First-principles data

| Crystal | Space group | Case | Theory | Remark | Result |
|---|---|---|---|---|---|
| 4H-silicon carbide | - | (C$_\text{i}$ + C$_\text{Si}$) complex, 4H polytype, charge -1, spin 1/2, on the quasi-cubic site of Si, about Cs symmetry, nucleus: C with 4 Si at 1.86 to 1.89 Å, 4.29 Å from the atom with the most spin, mean of 2 alike | DD-PBE0 on HSE06 geometries | - | isotropic ¹³C hyperfine coupling constant 10.7 MHz; ¹³C anisotropic hyperfine parameter b (A∥ = a + 2b) 1.07 MHz; integrated spin magnetization in the atom's Voronoi volume 0.011 electrons |
| C | Fd-3m | Ni on C's site, charge +1, spin 1/2, about C2v symmetry, nucleus: C with 4 C at 1.51 to 1.55 Å, 2.62 Å from the atom with the most spin, mean of 4 alike | r2SCAN on HSE06 geometries | in a test radical the isotropic part was over 25% off the all-electron value | isotropic ¹³C hyperfine coupling constant 6.51 MHz; ¹³C anisotropic hyperfine parameter b (A∥ = a + 2b) 1.41 MHz |